Formula; Symmetry; System; Method; Result
Al4As2GaSb3; R3m, rhombohedral; -; HSE06 hybrid DFT; "computed largest gap near EF 0.982 eV; computed E_gap (HOMO-LUMO) 0.982 eV"
BiMgO3; R3, rhombohedral; Li incorporated on the Mg sublattice (Li_Mg) (site 1 of 2), 1 in 8; HSE06 hybrid DFT; "computed largest gap near EF 1.495 eV; computed E_gap (HOMO-LUMO) 0.000 eV; total spin moment per cell 1 μ_B; max. atomic spin moment ms 0.079 μ_B"